First-principles data

According to HSE06-D3(BJ)//r²SCAN+rVV10, the etch step (*Ge)2(*GeH)Ge(OCH3) + HF(g) → (*Ge)2GeF(OCH3) + *GeH2 (HF breaking the Ge-Ge dimer bond) on H-terminated Ge(100)-(2×1) (one H per dimer atom) (A_cell = 1.28 nm²) (remark: its k-points omit Γ, so the gap may be too wide) has a calculated band gap of the thin slab before the reaction step, including surface states of 1.74 eV, a HOMO level of the slab before the etch step (E_vac = 0) of -5.20 eV, an E_LUMO − E_vac of the slab before reaction of -3.45 eV, a calculated electronic band gap of the thin slab in the transition structure, with surface states included of 1.58 eV and a calculated bandgap of the thin slab with surface states in the adsorbed-product configuration of 1.84 eV.